Q: What does r2SCAN+rVV10 give for the band of the torsion of OH bonded to Si (one mode per cell) at the reacting site before the step Hf-O-H* + TiCl4 → Hf-O-TiCl3* + HCl (earlier: HfCl4 binds at O-H and loses Cl as HCl, then H2O replaces the grafted group's Cl with OH, releasing HCl (three times)) on α-cristobalite SiO2(101) with a single-silanol density of 4.9 nm⁻² (1.6 nm² cell) (remark: such values missed their lab check in r2SCAN+rVV10)?
A: The vibrational frequency in the harmonic approximation is 814 cm^-1.